Simulation summary

| Crystal | Space group | Case | Method | Remark | Highest-frequency Γ mode without LO–TO splitting [1/cm] |
|---|---|---|---|---|---|
| ZrFe5O3 | P31m | on the lattice of ZrTi5O3 | GGA-PBEsol | without LO-TO splitting | 558 |
| VSn₂Se₆ | R3̄ | - | r2SCAN+D3(BJ) | not the ground state; doubtful; without LO-TO splitting | 228 |